Calculated properties

formula, symmetry, case, theory, Seebeck coefficient with 10¹⁹ electrons per cm³ at 600 K from the bands alone [μV/K], conductivity mass with 10¹⁹ electrons per cm³ at 600 K [mₑ], complexity factor with 10¹⁹ electrons per cm³ at 600 K, peak power factor with electrons at 600 K for 10 fs [μW/(cm K²)], peak power factor with electrons at 600 K for 10 fs along the best axis [μW/(cm K²)], ratio of the best axis's peak power factor with electrons at 600 K to the worst axis's at that doping
SrCu2GeSe4, #40, "temperature: 600, bands: hse06, doping: 19", "Boltzmann transport at a constant relaxation time (r2SCAN's bands fitted to HSE06's, with spin-orbit coupling)", -386, 0.62, 2.1, 19.4, 26.9, 3.1
BaIn2Sb4, Pnma, "temperature: 600, bands: hse06, doping: 19", "Boltzmann transport at a constant relaxation time (r2SCAN's bands fitted to HSE06's, with spin-orbit coupling)", -321, 0.29, 3.0, 18.7, 52.5, 27.9